| Compound | Symmetry | Case | Method | Remark | Result |
|---|---|---|---|---|---|
| germanium disulphide | P4_2/nmc, No. 137 | - | HSE06+D3(BJ) | - | hole effective mass (harmonic mean over directions) 1.104 m_e |
| ordered Cs0.5Rb0.5NaZnS2 | C2, No. 5 | - | r2SCAN | - | hole effective mass (harmonic mean over directions) 0.909 m_e; formation energy referenced to the C2/c phases of CsNaZnS2 and RbNaZnS2 2.834 meV/atom |
| ordered Sc0.2In0.4Al0.4N | Cm, No. 8 | - | r2SCAN | doubtful | hole effective mass (harmonic mean over directions) 1.444 m_e |
| Ge2PtS2Te2 | C2/m, No. 12 | - | r2SCAN | - | hole effective mass (harmonic mean over directions) 0.470 m_e |
| Bi2Sb4SeTe8 | Cm | - | r2SCAN+D3(BJ) | - | hole effective mass (harmonic mean over directions) 0.182 m_e |
| ordered Ga0.25Al0.75As0.75Sb0.25 | P3m1, No. 156 | - | MS-PBEl | - | hole effective mass (harmonic mean over directions) 0.254 m_e |
| PbSSe3Zn3 | Pmm2, No. 25 | - | r2SCAN | doubtful | hole effective mass (harmonic mean over directions) 0.707 m_e |
| ordered Mg0.5Cd0.25Hg0.25Te0.5Se0.5 | P1, No. 1 | - | PBEsol | - | hole effective mass (harmonic mean over directions) 0.247 m_e; arithmetic mean of the Voigt and Reuss shear moduli 13.57 GPa; VRH Young's modulus 36.84 GPa; maximum zone-centre phonon frequency ω_max of the modelled cell 285.3 1/cm; formation energy referenced to the I-4 phases of Mg2CdHgTe4 and Mg2CdHgSe4 5.712 meV/atom; isotropic Poisson ratio (VRH) 0.358 |
| ordered Mg0.5Zn0.25Cd0.25Te0.25Se0.75 | Cm, No. 8 | - | r2SCAN | - | hole effective mass (harmonic mean over directions) 0.496 m_e |
| ordered Mg0.75Zn0.25Se | I-42m, No. 121 | - | HSE06 | - | hole effective mass (harmonic mean over directions) 0.467 m_e |
| Mg2N2Zn | C2/m, No. 12 | - | PBEsol | doubtful | hole effective mass (harmonic mean over directions) 0.377 m_e |
| Br6Ca2Hg | C2/m, No. 12 | freestanding sheet, 1 ML | r2SCAN+D3(BJ)-ATM | - | hole effective mass (harmonic mean over directions) 1.096 m_e |
| BaCa4Pb3Te8 | I4/mmm, No. 139 | - | WC | doubtful | hole effective mass (harmonic mean over directions) 0.161 m_e |
| Cl3Fr2K | P-3m1, No. 164 | - | r2SCAN | doubtful | hole effective mass (harmonic mean over directions) 8.648 m_e |
| Br2HfI4Tl2 | C2/m, No. 12 | - | vdW-DF2 | doubtful | hole effective mass (harmonic mean over directions) 1.333 m_e |
| Ba3S5SnSr | Cm, No. 8 | - | r2SCAN | doubtful | hole effective mass (harmonic mean over directions) 0.471 m_e |